Calculated properties

| crystal | system | functional | remark | result |
|---|---|---|---|---|
| rearranged bare monoclinic HfO$_2$(001) after replacement of 8.5 O/nm² with 2 F each | 1.05 nm² surface cell | r²SCAN+rVV10 | a rebuilt layer, which a real surface needn't reach | mean QTAIM (Bader) atomic charge of added F bonded to 2 Hf -0.74 e; mean F-Hf bond distance for added F coordinated to 2 Hf 2.082 angstrom |
| initially unpassivated copper (110) surface with oxygen adsorbed to an areal density of 8.4 atoms/nm² | 0.72 nm² surface cell | r²SCAN+rVV10 | a rebuilt layer, which a real surface needn't reach | mean QTAIM (Bader) atomic charge of added O bonded to 4 Cu -1.10 e; mean O-Cu bond distance for added O coordinated to 4 Cu 1.918 angstrom |
| monolayer H-terminated Si(111) (one H per top Si atom) after adsorbing 1.7 HCl molecules per nm² | 1.15 nm² surface cell | r²SCAN+rVV10 | a rebuilt layer, which a real surface needn't reach | mean QTAIM (Bader) atomic charge of added Cl bonded to 1 Si -0.77 e; mean Cl-Si bond distance for added Cl coordinated to 1 Si 2.085 angstrom |
| initially unpassivated nickel (110) surface with hydrogen adsorbed to an areal density of 11.8 atoms/nm² | 0.68 nm² surface cell | r²SCAN+rVV10 | its electronic state is in doubt | mean QTAIM (Bader) atomic charge of added H bonded to 3 Ni -0.30 e; mean H-Ni bond distance for added H coordinated to 3 Ni 1.683 angstrom |